Simulation summary

[r²SCAN] La4MgZn2Al (space group R-3m): N_5d(EF) of La in states/(eV·La atom) = 1.46, N_4f(EF) of La in states/(eV·La atom) = 0.15, N_3d(EF) of Zn in states/(eV·Zn atom) = 0.016, N_3p(EF) of Al in states/(eV·Al atom) = 0.74